- WIrO4 (space group Cmmm): hybrid DFT (HSE06) formation energy per atom -1.38 eV/atom
- CeHCl2 (space group P6_3/mmc): TM (remark: doubtful: it includes the strain energy of another functional's geometry) formation energy per atom -1.83 eV/atom